First-principles data

[PET-OMat-S (machine-learned potential)] AlBiS2 (space group P2/c): atomic volume = 22 Å³ per atom
[r²SCAN] CdAlSiN3 (space group P21): atomic volume = 11 Å³ per atom
[r²SCAN] NbMoNi4Si6 (space group Pm): atomic volume = 14 Å³ per atom
[r²SCAN+rVV10] SnTi2Te6 (space group C2/m): atomic volume = 30 Å³ per atom